First-principles data

GGA-PBE run on Ba2PtAu intermetallic in Amm2 finished: ρ = 8.63 g/cc, energy relative to competing phases = 18 meV atom⁻¹, E_coh per atom = 3.84 eV/atom, D(E_F) = 0.56 per eV per atom